Computed values

At the r2SCAN+rVV10//rev-vdW-DF2 level, the reaction Ni(CH2CHCH2)(Cp)* → Ni(CH2CHCH2)* + (Cp)* on Si-terminated NiSi2(111) precovered with 5.2 CH2CHCH2 per nm² (1.15 nm² cell) (remark: the same calculation in rev-vdW-DF2 missed its lab check on clean surfaces' barriers; counts from the reactant's rearranged layer; the top may be too high, as its layer is in a higher form than the reactant's; the search may have missed a lower arrangement of the layer; a lower path may have been missed; only an estimate, as no saddle converged) shows a transition-state energy referenced to the vapour-phase reactant of 3.83 eV.

According to rev-vdW-DF2, the dissociation of adsorbed MoF5 into adsorbed MoF4 and F on O-precovered Mo(110) (10.7 O atoms per nm²) (1.12 nm² cell) (remark: this method missed its lab check on clean surfaces' barriers; the layer has a lower arrangement that the search missed; the barrier may be too high, as the path starts above the reactants' lowest state; the layer rearranges into a higher form than its reference, and a lower one may exist) has a transition-state energy referenced to the vapour-phase reactant of -0.84 eV and a ΔETS relative to the clean surface (gas-phase reference for both) of 3.07 eV.

According to optB88-vdW//rev-vdW-DF2, the dissociation of adsorbed Co(CO)3(NO) into adsorbed Co(CO)2(NO) and CO on Si-terminated CoSi2(111) with 8.1 preadsorbed H atoms per nm² (1.12 nm² cell) (remark: the same calculation in rev-vdW-DF2 missed its lab check on clean surfaces' barriers; counts from the reactant's rearranged layer; the top may be too high, as its layer is in a higher form than the reactant's; any barrier to entering the layer is left out) has a transition-state energy referenced to the vapour-phase reactant of 0.21 eV.

According to rev-vdW-DF2, the reaction IrCp(CO)2* → IrCp(CO)* + CO* on Ir(111) precovered with 5.0 O per nm² (1.61 nm² cell) (remark: this method missed its lab check on clean surfaces' barriers) has a transition-state energy referenced to the vapour-phase reactant of -2.31 eV.

According to r2SCAN+rVV10//rev-vdW-DF2, the reaction HCOOH* → HCOO* + H* on Ru(10-15) precovered with 1.8 (Cp) per nm² (1.69 nm² cell) (remark: the same calculation in rev-vdW-DF2 missed its lab check on clean surfaces' barriers; any barrier to entering the layer is left out) has a transition-state energy referenced to the vapour-phase reactant of -1.03 eV.

According to RPBE//rev-vdW-DF2, HCOOH* → HCOO* + H* on Rh(111) already carrying 3.0 × 10¹⁴ CH2CHCH2/cm² (1.01 nm² cell) (remark: any barrier to entering the layer is left out) has a transition-state energy referenced to the vapour-phase reactant of 0.62 eV.

According to rev-vdW-DF2, the reaction AlH(CH3)2* → AlH(CH3)* + CH3* on Al/Sc-terminated Al3Sc(111) precovered with 8.6 Cl per nm² (1.16 nm² cell) (remark: this method missed its lab check on clean surfaces' barriers; any barrier to entering the layer is left out) has a transition-state energy referenced to the vapour-phase reactant of -0.13 eV.

At the RPBE//rev-vdW-DF2 level, the reaction Al(N(CH3)2)2(Cp)* → Al(N(CH3)2)(Cp)* + N(CH3)2* on Al/Ru-terminated RuAl(110) shows a transition-state energy referenced to the vapour-phase reactant of -0.28 eV.